Simulation summary

formula; space group; functional; remark; net magnetic moment μ [Bohr magnetons per atom]
CoNiPt₄; P3m1; r2SCAN; the magnetic order is undecided; 0.0